barium zinc nitride Ba2ZnN2 [I4/mmm] | DFT-r2SCAN | nearest neighbours (Zn–N): 1.82 Å | nearest neighbours (Ba–N): 2.63 Å